r²SCAN predicts that β-HfB2O5 has a ⟨q_Bader⟩(Hf) of 2.78 e, a ⟨q_Bader⟩(B) of 2.44 e and a ⟨q_Bader⟩(O) of -1.53 e.
r²SCAN+U predicts that Na4Al3Cr(P2O7)4 (P1) has a ⟨q_Bader⟩(Na) of 0.91 e, a ⟨q_Bader⟩(Al) of 2.63 e, a ⟨q_Bader⟩(Cr) of 2.01 e, a ⟨q_Bader⟩(P) of 3.90 e and a ⟨q_Bader⟩(O) of -1.60 e.
r²SCAN gives NbV2Pd6 (C2/m) a ⟨q_Bader⟩(Nb) of 1.48 e, a ⟨q_Bader⟩(V) of 1.22 e and a ⟨q_Bader⟩(Pd) of -0.65 e.
r²SCAN predicts that MnFeSn4 (I4/mcm) has a ⟨q_Bader⟩(Mn) of 0.45 e, a ⟨q_Bader⟩(Fe) of -0.09 e and a ⟨q_Bader⟩(Sn) of -0.09 e.